{"formula": "reaction Ru(acac)2(CO)2* → Ru(acac)(CO)2* + acac* on Ru(0001)", "case": "acac: acetylacetonate", "xc": "RPBE//rev-vdW-DF2", "remark": "DFT didn't follow the whole path", "transition-state energy relative to the gas-phase reactant [eV]": 1.31}
{"formula": "gas-phase reaction BPh3 → BPh2 + Ph", "xc": "a collision-limit estimate on PBE0-D3(BJ)", "remark": "not checked against measurements", "common logarithm of an upper bound on the high-pressure-limit rate constant in s⁻¹ at 200 °C": -31.1, "common logarithm of an upper bound on the high-pressure-limit rate constant in s⁻¹ at 300 °C": -22.0, "common logarithm of an upper bound on the high-pressure-limit rate constant in s⁻¹ at 400 °C": -15.5}
{"formula": "In2O3 in the amorphous state", "case": "O atom (bonded to 4 In at 2.09 to 2.32 Å) (the higher in coupling of 2 such), defect-free, quenched sample 2", "xc": "HSE06 on r2SCAN geometries", "remark": "such values missed their lab check; a learned potential made the glass", "electric quadrupole coupling constant C_Q of the O-17 nucleus [MHz]": -2.06}
{"formula": "AlAs", "case": "W incorporated on the Al sublattice (W(Al)), charge +1, 2 unpaired electrons, no free-carrier scattering", "xc": "r2SCAN + T-matrix and Boltzmann transport", "remark": "this method missed its lab check on dopants that give free carriers; the defect's scattering is probably a little low; leaves out scattering by the defect's spin or reorientation", "lattice heat conductivity for 1 × 10¹⁷ defects per cubic centimetre at room temperature [W/(m·K)]": 99.8, "phonon heat conductivity for 1 × 10¹⁸ defects per cubic centimetre at room temperature [W/(m·K)]": 94.5, "phonon thermal conductivity at room temperature and a defect density of 1 × 10¹⁹ cm⁻³ [W/(m·K)]": 69.7, "phonon thermal conductivity at room temperature and a defect density of 1 × 10²⁰ cm⁻³ [W/(m·K)]": 30.4, "kL (300 K, defect conc. 1e21 cm⁻³) [W/(m·K)]": 9.77}
{"formula": "P42/nmc tetragonal Hf0.5Zr0.5O2, Ga on 18.8% of cation sites, compensating O vacancies on 4.69% of O sites", "case": "stress-free, one quasi-random Hf13Zr13Ga6O61 cell", "xc": "LDA", "remark": "not checked against measurements; the tetragonal cell is distorted, and is tetragonal only on average", "tr(ε∞)/3": 5.06}
{"formula": "the reaction Ta(HCl)(NH2)Cl2* → Ta(NH2)Cl2* + HCl* on N-terminated ε-TaN(10-11)", "xc": "harmonic transition-state theory on optB88-vdW//rev-vdW-DF2", "remark": "the same calculation in rev-vdW-DF2 missed its lab check on barriers; a reactant or product has no intact minimum", "log10 k_fwd (s⁻¹) at 200 °C": 10.6, "log10 k_fwd (s⁻¹) at 300 °C": 11.0, "log10 k_fwd (s⁻¹) at 400 °C": 11.3}
{"formula": "SiH3(NiPr2) on fluorinated m-HfO2(-111), surface F density 18.3 × 10¹⁴ cm⁻²", "case": "coverage 0.76 per nm², intact", "xc": "r2SCAN+rVV10", "remark": "the surface is metastable, as it has a lower form; a bond of the surface opens", "net atoms-in-molecules (Bader) charge on the adsorbate [e]": 0.16, "change in vacuum level on adsorption [eV]": -0.71}
{"formula": "atomic H adsorbed on α-cristobalite SiO2(101) with 4.9 Si-CH3 per nm²", "case": "coverage 0.61 per nm²", "xc": "r2SCAN+rVV10", "remark": "at best metastable, as a reacted form is lower in r2SCAN+rVV10", "deformation energy of the substrate [eV]": 0.00, "adsorbate-slab interaction energy, excluding deformation energies [eV]": -0.10, "E_ads,nl (nonlocal dispersion part of the adsorption energy) [eV]": -0.04, "ΔZPVE upon adsorption [eV]": 0.04, "highest harmonic wavenumber of the adsorbate [1/cm]": 262}
{"formula": "gas-phase dissociative electron attachment e⁻ + HfH(NMe2) → Hf(NMe2) + H⁻", "xc": "PBE0-D3(BJ)//ωB97X-D3(BJ)", "remark": "not checked against measurements; the spin-orbit correction may lower a closed shell slightly too much", "minimum energy thermochemically required for the reaction at 0 K [eV]": 2.27}
{"formula": "bare α-Al2O3(0001)", "case": "surface O atom (bonded to 3 Al, and to Al of the adsorbate; level with the adsorbate-free surface's top heavy atom; one of 3 alike) beside reacted AlHMe2 (split into CH3Al (on O), H (on Al) and CH3 (on Al)), coverage 0.73 per nm²", "xc": "r2SCAN+rVV10", "remark": "other products may be lower", "shortest O–Al bond length [Å]": 1.88, "longest O–Al bond length [Å]": 2.05, "O–Al bond length to the adsorbate [Å]": 1.86}
{"formula": "amorphous InGaZnO4", "case": "O atom (bonded to 1 In, 1 Ga and 1 Zn; 3.18 Å from the defect) at an O vacancy holding one H (charge +1; as H on metal; the missing O was bonded to 2 Ga and 1 Zn; nearest metals Ga at 1.9 Å, Zn at 2.4 Å, Ga at 2.9 Å, Ga at 3.0 Å and In at 3.5 Å)", "xc": "r²SCAN", "remark": "not checked against measurements; a learned potential made the glass; without the cell's charged background, about 0.2 eV higher per unit of positive charge; with the core hole its sign may differ", "initial-state O 1s binding energy relative to the average for oxygen in the defect-free film [eV]": 0.34, "defect-induced initial-state shift in the O 1s binding energy of the same atom [eV]": 0.14}
{"formula": "r-TiO2 (rutile phase)", "case": "(001) film strained 25% of the way to the lattice of SnO2, space group P42/mnm", "xc": "LDA", "remark": "not checked against measurements", "total-energy difference (strained minus stress-free cell) [meV per formula unit]": 6.9, "average in-plane stress (tensile positive) [GPa]": 3.7, "biaxial strain (positive = tensile) [%]": 0.95}